Simulation summary

1. Ta2Si (P63/mmc): vdW-DF3-opt2 computed band gap 0.00 eV; vs expt.: Ta2Si (I4/mcm): band gap = 0 eV (metallic, no gap)
2. HfZrS2Te2 (P-3m1): LDA lowest optical phonon at the zone centre (negative if imaginary) 34.17 cm⁻¹
3. CsCaLaI6 (P312): r²SCAN+SOC volume 54.3 Å³/atom
4. NbCd2 (P6/mmm): WC (remark: without LO-TO splitting) highest zone-center phonon frequency 187 cm-1